Simulation summary

Task: estimate the r2SCAN+D3(BJ) result for HfTiSe4 in P2/m.
Answer: formation energy referenced to the P-3m1 phases of HfSe2 and TiSe2 15.91 meV atom⁻¹